Simulation summary

formula	space group	functional	K0 [GPa]
hexagonal Pd3La7	P63mc	DFT (r2SCAN)	43